formula & system & functional & remark & result \\
\hline
SiMe3Cl adsorbed on amorphous SiO2 with 4.1 OH per nm² & molecular adsorption, coverage 0.69 nm⁻² & ωB97M-V//r2SCAN+rVV10 & the same calculation in r2SCAN+rVV10 missed its lab check; one small patch, and a learned potential made the glass; the surface is metastable, as it has a lower form & adsorption energy (negative if bound) -0.88 eV \\
ZnMe2 adsorbed on hydroxylated wurtzite ZnO(0001), with 5.6 bridging OH per nm² & molecular adsorption, coverage 0.92 nm⁻² & r2SCAN+rVV10 & not checked against measurements; the slab has an unscreened polarization field; at best metastable, as a reacted form is lower in r2SCAN+rVV10; a bond of the surface opens & adsorption energy (negative if bound) -1.11 eV \\
AlMe3 adsorbed on bare tetragonal SrTiO3(001), TiO2-ended & molecular adsorption, coverage 0.83 nm⁻² & rev-vdW-DF2//r2SCAN+rVV10 & not checked against measurements; the real surface's reconstruction is left out; counts from the monomer, though the vapour can be largely dimers; at best metastable, as a reacted form is lower in r2SCAN+rVV10 & adsorption energy (negative if bound) -2.03 eV \\
SiH2(NMe2)2 adsorbed on fluorinated α-Al2O3(0001), with 15.3 bridging F per nm² & molecular adsorption, coverage 0.73 nm⁻² & RPBE-D3//r2SCAN+rVV10 & not checked against measurements & adsorption energy (negative if bound) -0.41 eV \\
SiMe3(OMe) adsorbed on bare CoSi2(111), ending in a Si-Co-Si trilayer & molecular adsorption, coverage 0.91 nm⁻² & r2SCAN+rVV10 & not checked against measurements & adsorption energy (negative if bound) -0.73 eV \\
Al(CH3CH(CH2)CH3)3 adsorbed on Al-terminated θ-CuAl2(001) precovered with 21.9 Cu per nm² & 1.83 nm² cell & optB88-vdW//rev-vdW-DF2 & the same calculation in rev-vdW-DF2 missed its lab check on clean surfaces; the layer has a lower arrangement that the search missed; the layer is metastable & adsorption energy (negative if bound) -2.33 eV \\
Mo(CO)6 on the Si(100)-(2×1):Cl surface, one Cl on every dimer atom & coverage 0.85 per nm², intact & r2SCAN+rVV10 & not checked against measurements & adsorption energy (negative if bound) -0.33 eV \\
ethanethiol adsorbed on clean Pt(111) & molecular adsorption, coverage 0.94 nm⁻² & r2SCAN+rVV10 & this method missed its lab check & adsorption energy (negative if bound) -1.72 eV \\
acetone adsorbed on Mo(110), with half a layer of O in threefold hollows (2×1) & coverage 0.89 per nm², intact & rev-vdW-DF2 & not checked against measurements & adsorption energy (negative if bound) -1.18 eV \\
acetone adsorbed on hydroxylated anatase TiO2(001), with 4.7 terminal OH per nm² & molecular adsorption, coverage 0.78 nm⁻² & r2SCAN+rVV10 & not checked against measurements; the real surface's reconstruction is left out; at best metastable, as a reacted form is lower in r2SCAN+rVV10 & adsorption energy (negative if bound) -0.79 eV \\
SiMe3Cl adsorbed on 4H-SiC(0001), with one H on each top Si atom & molecular adsorption, coverage 1.02 nm⁻² & ωB97M-V//r2SCAN+rVV10 & not checked against measurements & adsorption energy (negative if bound) -0.36 eV \\
Al(CH3CH(CH2)CH3)2(N(CH3)2) adsorbed on Al/Sc-terminated Al3Sc(111) & - & RPBE//rev-vdW-DF2 & the same calculation in rev-vdW-DF2 missed its lab check & adsorption energy (negative if bound) -0.05 eV; formation energy (against Al(s), CH4(g), NH3(g) and H2(g)) 8.44 eV \\
adsorbed AlCl2F on Al/Ni-terminated NiAl(110) & - & r2SCAN+rVV10//rev-vdW-DF2 & the same calculation in rev-vdW-DF2 missed its lab check & adsorption energy (negative if bound) -2.00 eV; formation energy (against Al(s), HCl(g), HF(g) and H2(g)) -5.35 eV \\
SiHF$_3$ adsorbed on the silicon-terminated (021) face of the C49 polymorph of TiSi$_2$ (a axis shortest, b axis longest) & - & r2SCAN+rVV10//rev-vdW-DF2 & the same calculation in rev-vdW-DF2 missed its lab check & adsorption energy (negative if bound) -0.23 eV; formation energy (against HF(g), SiH4(g) and H2(g)) -4.38 eV \\
acetic acid vapor adsorbed on unpassivated Rh(111) & molecular adsorption, coverage 1.01 nm⁻² & vdW-DF2 & the same calculation in r2SCAN+rVV10 missed its lab check & adsorption energy (negative if bound) -0.59 eV \\
SiHCl$_3$–MoSi$_2$(110) adsorption system (tetragonal substrate, molybdenum/silicon surface termination) & - & rev-vdW-DF2 & this method missed its lab check & adsorption energy (negative if bound) -1.82 eV; formation energy (against HCl(g), SiH4(g) and H2(g)) -4.24 eV \\
Cl adatom on hydroxylated monoclinic ZrO$_2$($\bar{1}$11) with 4.5 bridging OH per nm² & surface concentration 0.75E14 cm-2 & rev-vdW-DF2//r2SCAN+rVV10 & not checked against measurements & adsorption energy (negative if bound) -1.47 eV; adsorption energy (against half a free Cl2 molecule) -0.05 eV \\
TiCl$_4$ adsorbed on fluorinated bixbyite Y$_2$O$_3$(111) with 9.3 F per nm² & molecular adsorption, coverage 0.52 nm⁻² & rev-vdW-DF2//r2SCAN+rVV10 & not checked against measurements; one of several forms of this termination & adsorption energy (negative if bound) -1.96 eV \\
H$_2$S on unpassivated RuAl(110) & molecular adsorption, coverage 1.00 nm⁻² & r2SCAN+rVV10 & this method missed its lab check; at best metastable, as a reacted form is lower in r2SCAN+rVV10 & adsorption energy (negative if bound) -1.31 eV \\
adsorption system AlH$_2$(N(CH$_3$)$_2$) on tungsten (110) & - & rev-vdW-DF2 & this method missed its lab check & adsorption energy (negative if bound) -3.45 eV; formation energy (against Al(s), CH4(g), NH3(g) and H2(g)) -1.07 eV \\
AlMe3 adsorbed on hydroxylated monoclinic HfO2(-111), with 2.3 terminal OH and 2.3 bridging OH per nm² & molecular adsorption, coverage 0.76 nm⁻² & ωB97M-V//r2SCAN+rVV10 & not checked against measurements; counts from the monomer, though the vapour can be largely dimers & adsorption energy (negative if bound) -2.16 eV \\
SiBrCl3 adsorbed on Si-terminated TiSi(210) (axes b < c < a) & - & rev-vdW-DF2 & this method missed its lab check & adsorption energy (negative if bound) -0.67 eV; formation energy (against HCl(g), SiH4(g), HBr(g) and H2(g)) -3.78 eV \\
AlH$_2$(acac) adsorbed on the Ru(0001) surface & acac: acetylacetonate & optB88-vdW//rev-vdW-DF2 & the same calculation in rev-vdW-DF2 missed its lab check & adsorption energy (negative if bound) -3.33 eV; formation energy (against Al(s), CH4(g), H2O(g) and H2(g)) 0.56 eV \\
aniline adsorbed on bare monoclinic WO3(001) & molecular adsorption, coverage 0.92 nm⁻² & RPBE-D3//r2SCAN+rVV10 & - & adsorption energy (negative if bound) -1.27 eV \\
atomic O adsorbed on GaAs(100)-(2×2), ending in As dimers with one H each & surface concentration 0.78E14 cm-2 & HSE06-D3//r2SCAN+rVV10 & not checked against measurements; at best metastable, as a reacted form is lower in r2SCAN+rVV10; a bond of the surface opens & adsorption energy (negative if bound) -4.49 eV; adsorption energy (against half a free O2 molecule) -1.77 eV \\
Al(N(CH$_3$)$_2$)I2 adsorbed at the (110) face of Al$_3$Ti with Al termination & - & r2SCAN+rVV10//rev-vdW-DF2 & the same calculation in rev-vdW-DF2 missed its lab check & adsorption energy (negative if bound) -2.80 eV; formation energy (against Al(s), CH4(g), NH3(g), HI(g) and H2(g)) -2.97 eV \\
HCl adsorbate on hydroxylated rutile SnO$_2$(110) with surface densities of 4.7 nm⁻² terminal OH and 4.7 nm⁻² bridging OH & molecular adsorption, coverage 0.78 nm⁻² & RPA@PBEsol//r2SCAN+rVV10 & not checked against measurements; depends on the slab's thickness; at best metastable, as a reacted form is lower in r2SCAN+rVV10 & adsorption energy (negative if bound) -0.26 eV \\
H$_2$O on OH/H-terminated GaN(10$\bar{1}$0), one OH per top Ga and one H per top N & molecular adsorption, coverage 1.01 nm⁻² & r2SCAN+rVV10 & not checked against measurements & adsorption energy (negative if bound) -0.68 eV \\
SiBr$_4$* on Si-terminated t-WSi$_2$(112) & - & RPBE//rev-vdW-DF2 & the same calculation in rev-vdW-DF2 missed its lab check & adsorption energy (negative if bound) 0.27 eV; formation energy (against HBr(g), SiH4(g) and H2(g)) -2.36 eV \\
IrF$_6$/Ir(111) & - & RPBE//rev-vdW-DF2 & the same calculation in rev-vdW-DF2 missed its lab check & adsorption energy (negative if bound) -1.21 eV; formation energy (against Ir(s), HF(g) and H2(g)) 4.75 eV \\
HBr on clean Co(0001) & molecular adsorption, coverage 1.19 nm⁻² & r2SCAN+rVV10 & this method missed its lab check; at best metastable, as a reacted form is lower in r2SCAN+rVV10 & adsorption energy (negative if bound) -0.37 eV \\
CH3NH2 adsorbed on Si-terminated ZrSi2(021) (axes c < a < b) & - & r2SCAN+rVV10//rev-vdW-DF2 & the same calculation in rev-vdW-DF2 missed its lab check & adsorption energy (negative if bound) -1.13 eV; formation energy (against CH4(g), NH3(g) and H2(g)) 0.01 eV \\